rev-vdW-DF2//r2SCAN+rVV10 predicts that the etch step (*N)3Si(OH) + H2O(g) + H2O(g) → (*N)2Si(OH)2 + *NH + H2O(g) (H2O breaking the Si-N back bond, with a second H2O as the proton's relay) on β-Si3N4(10-10) slab capped with 4.5 NH2/nm² and 4.5 NH/nm² (cell area 1.32 nm²) (remark: not checked against measurements) has an E_coads (both molecules before reaction, negative when bound) of -1.23 eV, an E(separated products) − E(separated reactants) of 0.30 eV, a ΔE_r for the most favorable site identified (isolated reactants → isolated products) of -0.38 eV and an energy of the adsorbed products relative to the separated reactants of 0.01 eV. ωB97M-V//r2SCAN+rVV10 predicts that the etch step (*CH2)SiF2(CH3) + HF(g) + H2O(g) → *CH3 + H2O(g) + SiF3(CH3)(g) (HF breaking the last Si-C back bond, with H2O as the proton's relay) on OH-terminated α-cristobalite SiO2(101) (4.9 single silanols/nm²) (1.63 nm² supercell) (remark: not checked against measurements) has an E_coads of both molecules before reaction (negative if bound) of -1.17 eV, an E_rxn, isolated reactants to isolated products of -1.15 eV, a reaction energy before product desorption, relative to the separated reactants of -2.13 eV and a combined desorption energy of the two gas-phase products of 0.98 eV. HSE06-D3(BJ)//r2SCAN+rVV10 predicts that the etch step (*Ge)GeBr3 + HF(g) + H2O(g) → *GeH + GeBr3F(g) + H2O(g) (HF breaking the last Ge-Ge back bond, with H2O as the proton's relay) on hydrogen-terminated germanium (111) with one Ge-H bond per top-layer atom (cell area 1.25 nm²) (remark: not checked against measurements) has an E_coads (both molecules before reaction, negative when bound) of -0.78 eV, an E(separated products) − E(separated reactants) of 0.94 eV, an energy of the adsorbed products relative to the separated reactants of 0.29 eV and an E_des (both gaseous products together) of 0.66 eV.